When an O atom (bonded to 1 In and 2 Ga; 2.73 Å from the defect) at an O vacancy (charge +2; the missing O was bonded to 3 In and 1 Ga; nearest metals In at 2.0 Å, Ga at 2.2 Å, In at 2.4 Å, In at 2.8 Å and Zn at 3.5 Å) in a-InGaZnO₄ at a low density of 4.75 g/cm³ is calculated with HSE06 on r2SCAN geometries (remark: such values missed their lab check; a learned potential made the glass), the C_Q (e²qQ/h) of ¹⁷O is 4.26 MHz.
When BH₃ on the (111) surface of iridium precovered with 7.8 fluorine atoms per nm² (periodic surface cell of 1.03 square nanometres) is calculated with r2SCAN+rVV10//rev-vdW-DF2 (remark: the same calculation in rev-vdW-DF2 missed its lab check on clean surfaces), the ΔE_ads (negative for stable adsorption) is -3.34 eV and the adsorption energy penalty vs. the clean surface (positive = weaker binding) is -0.13 eV.
We ran LDA on r2SCAN+rVV10 geometries on an unsupported 6-cation-layer ZrO₂ (001) slab cleaved from the antipolar Pbca phase (Miller indices referred to a 10.1 × 5.3 × 5.1 Å cell, 5 H₂O adsorbed per 53 Å² surface cell on each side) (remark: not checked against measurements; some molecules are loosely bound and turn easily; sensitive to the arrangement of H) and found that its absolute value of the vacuum-level discontinuity across the film is 1.02 eV.
We ran PBEsol on r2SCAN+rVV10 geometries on a free-standing (111) film of 5 cation layers cut from polar orthorhombic (Pca21) Hf0.5Zr0.5O2 (polar axis c, Hf and Zr in alternate planes, in-plane lattice relaxed, with areas as cut, bare) (remark: not checked against measurements; includes the effect of the field from its faces' net charge) and found that its slab energy in excess of the bulk crystal divided by the total area of both surfaces is 1.312 J/m^2 and its energy difference E − Em (m: bulk monoclinic P21/c phase) is 426.9 meV per cation.